Simulation summary

compound & case & functional & remark & result \\
\hline
CH$_3$NCH$_2$* → CH$_2$NCH$_2$* + H* on the Si-terminated tetragonal MoSi$_2$(112) surface & - & rev-vdW-DF2 & this method missed its lab check & activation energy (E$_a$) relative to the adsorbed reactant state 0.70 eV; E$_{TS}$ relative to the gas-phase reactant -0.94 eV \\
h-BN-like AlN with 12.5% Sc substitution on the cation sublattice, layers constrained to be planar & fully relaxed, single Al$_{42}$Sc$_6$N$_{48}$ SQS & r²SCAN+rVV10 & - & effective coordination of Al atoms 4.7; mean bond length of aluminum atoms 1.958 angstrom; effective coordination of Sc atoms 4.9; mean bond length of scandium atoms 2.089 angstrom; effective coordination of N atoms 4.7; mean bond length of nitrogen atoms 1.970 angstrom \\
bromine–palladium neutral-atom pair in isolation & lowest-lying state found, unrestricted orbitals & scalar-relativistic PBE0 & unlike r2SCAN's & net number of unpaired electrons at 0.35 Å 3 \\
vacancy-compensated Sr-doped Pca2₁ ZrO$_2$, Sr on 3.12% of cation sites and vacancies on 1.56% of O sites & (001) thin film, in-plane biaxial strain -2%, one Zr$_{31}$SrO$_{63}$ quasirandom supercell, homogeneous ferroelectric switching along the Pbcm path in which O²⁻ penetrates the cation planes & r²SCAN+rVV10 & this method missed its lab check; real films switch at far lower fields & intrinsic coercive field from the maximum slope of the switching path, forward 15.4 MV/cm; E$_c$ (intrinsic, max. path slope, backward) 17.3 MV/cm \\
polar orthorhombic Hf$_{0.5}$Zr$_{0.5}$O$_2$ (space group 29) with a cation-site Te fraction of 12.5% & fully relaxed, single Hf$_{14}$Zr$_{14}$Te$_4$O$_{64}$ SQS & r2SCAN & not checked against measurements & arithmetic mean of the Voigt and Reuss bulk moduli 195 GPa; shear modulus (Voigt–Reuss–Hill average) 100 GPa \\
reaction Rh(EtCp)(cod)* + O* → Rh(cyclo[CCH2CH2CHCHCH2CH2CH])(EtCp)* + OH* on Rh(211) & cod: 1,5-cyclooctadiene & r²SCAN+rVV10//rev-vdW-DF2 & the same calculation in rev-vdW-DF2 missed its lab check; the barrier may be far too high, as the path may not begin at the reactant's lowest pose; the slab's lower magnetic state isn't used & E$_a$ relative to separately adsorbed reactants 0.90 eV \\
adsorbate-free Si(100) with buckled Si-Si dimers in a p(2×2) arrangement & C atom (bonded to O and Mo; C-O 1.14 Å, C-Mo 2.11 Å; one of 2 alike) of intact adsorbed Mo(CO)6, θ = 0.85 nm⁻² & r²SCAN ΔSCF on r²SCAN+rVV10 geometries & not checked against measurements; at best metastable, as a reacted form is lower & initial-state part of the C 1s shift (relative to C bonded to O and Mo in gaseous hexacarbonylmolybdenum) 0.55 eV \\
zinc–thallium neutral-atom pair in isolation & putative electronic ground state & scalar-relativistic r²SCAN & - & energy of the highest occupied orbital at an internuclear distance of 0.35 Å -3.61 eV; energy of the highest occupied orbital at an internuclear distance of 0.4 Å -4.09 eV; energy of the highest occupied orbital at an internuclear distance of 0.45 Å -4.05 eV; energy of the highest occupied orbital at an internuclear distance of 0.5 Å -3.89 eV; energy of the highest occupied orbital at an internuclear distance of 0.6 Å -4.13 eV; energy of the highest occupied orbital at an internuclear distance of 0.7 Å -4.72 eV \\
the gas-phase ion-pair formation e⁻ + GaF2I → GaF2⁺ + I⁻ + e⁻ & - & PBE0-D3(BJ)//ωB97X-D3(BJ) & not checked against measurements & 0 K thermochemical threshold energy 9.25 eV \\
the aqueous equilibrium [Ga(H2O)6]³⁺ + SO3²⁻ ⇌ [Ga(SO3)(H2O)5]⁺ + H2O & ligand, in any protonation state: sulfite & r²SCAN-D4/SMD//B3LYP-D4 with 12 explicit outer waters & the same calculation in ωB97M-V/SMD missed its lab check; the method's mean absolute error on like measurements is 1.9 log units & binding constant expressed as log10 K at 25 °C 9.0 \\
C at the Mo Σ3 (112) symmetric tilt GB with [1$\bar{1}$0] tilt axis (bcc) & one solute per 0.73 nm² of boundary area & r2SCAN & not checked against measurements & ΔE$_{seg}$,FS from interstitial bulk Mo, minimum-energy site on either fracture surface, negative if bound -1.59 eV \\
Ta monovacancy in a-Ni$_{50}$Ta$_{50}$ & mean value over the sites sampled & r2SCAN & not checked against measurements; a learned potential made the glass; only 2 sites gave a value; sites were chosen for an easy hop of the host's atom & vacancy formation energy with μ_Ta = E$_{bulk}$(Ta) 2.25 eV \\
aminated monoclinic HfO$_2$(001) (bridging NH$_2$: 3.8 nm⁻², bridging OH: 3.8 nm⁻²) & Hf atom (in Cl3Hf; bonded to 3 Cl, and to N and 2 O of the surface) of the adsorbed product of the step N-H* + HfCl4 → N-HfCl3* + HCl, θ = 0.95 nm⁻² & PBEsol ΔSCF on r²SCAN+rVV10 geometries & not checked against measurements; the surface is metastable, as it has a lower form; the product may have lower forms; less sure for a transition metal in a compound & Hf 4f7/2 BE shift from Hf with 4 bonded Cl neighbors in HfCl$_4$ vapor -3.33 eV \\
formation of cyclo[CH$_2$CH$_2$CHCHCH$_2$CHCHCH]* and O* from cyclo[CH(O)CH$_2$CHCHCHCH$_2$CH$_2$CH]* on the Cu(111) facet & - & harmonic transition-state theory on r²SCAN+rVV10//rev-vdW-DF2 & the same calculation in rev-vdW-DF2 missed its lab check on barriers & log10 k$_{fwd}$ (s⁻¹) at 200 °C 4.0; log10 k$_{fwd}$ (s⁻¹) at 300 °C 5.6; log10 k$_{fwd}$ (s⁻¹) at 400 °C 6.8; log10 k$_b$ (s⁻¹ per site, unit coverages) at 300 °C 3.7 \\
Ru(0001) with O adatoms occupying 25% of the hcp hollow sites in a (2×2) array & H2 adsorbed, A = 1.01 nm², P = 10 Pa & transition-state theory on optB88-vdW//r²SCAN+rVV10 & not checked against measurements & log10 θ$_{eq}$ of the intact molecule at 250 °C, neglecting reactions -5.8 \\
m-zirconium oxide & point defect As$_{Zr}$, charge -2, spin 1/2, about C1 symmetry, nucleus: O with 2 Zr at 1.97 to 1.98 Å, 2.61 Å from the atom with the most spin & DD-PBE0 on HSE06 geometries & this charge is never the stable one & a$_{iso}$(¹⁷O) -31.3 MHz; anisotropic ¹⁷O hyperfine coupling constant b (A∥ = a + 2b) -4.37 MHz; quadrupolar coupling constant χ of oxygen-17 0.87 MHz; atomic spin population (Voronoi partitioning) 0.039 electrons \\